First-principles data

orthorhombic Al₃InP₂Sb₂ (Pmm2) / r2SCAN / ω_max(Γ) of the simulation cell: 379.8 cm^-1